Calculations on a Zn atom (bonded to 4 O at 1.90 to 2.07 Å) in a-InGaZnO4 cooled at a rate of 270 × 10¹² K/s (melt-quench model no. 1, without defects) with r2SCAN with semicore states (remark: such values missed their lab check; a learned potential made the glass) yield a ⁶⁷Zn C_Q of -25.4 MHz. Calculations on an N atom (bonded to N and C, and to Si of the surface) of intact adsorbed benzotriazole on dried amorphous SiO2 surface with strained, exposed Si and a free OH density of 1.4 nm⁻² (surface coverage 0.69 nm⁻²) with PBEsol ΔSCF on r2SCAN+rVV10 geometries (remark: its lab check passed, but had no case like this; one small patch, and a learned potential made the glass; the surface is metastable, as it has a lower form) yield an E_B(N 1s) (adsorbate-free surface E_vac = 0, calibrated to one experimental line) of 407.59 eV. Calculations on the reaction Sc-O + H2O → Sc-OH + H-O of one molecule with one Sc-O bond in glassy Sc2O3 (at one 2.02 Å bond picked for a low transition state, with the attacked Sc bonded to 6 O, and the leaving O to 3 Sc at angles of 98° and 123° to the bond, before the molecule comes) with r2SCAN+rVV10 (remark: a learned potential made the glass) yield a Bader charge on Sc at the site of attack of 2.06 e and a q_Bader(leaving O) of -1.35 e. Calculations on the overall ALD reaction MoO2Cl2(g) + 3 HCOOH(g) → Mo(s) + 3 CO2(g) + 2 HCl(g) + 2 H2O(g) with r2SCAN+rVV10//rev-vdW-DF2 (remark: this method missed its lab check, putting depositions too far uphill) yield an electronic reaction energy ΔE_r of 0.53 eV, a reaction free energy at 200 °C with each gas at 1 bar of -1.39 eV, a reaction free energy at 300 °C with each gas at 1 bar of -1.75 eV and a reaction free energy at 400 °C with each gas at 1 bar of -2.11 eV.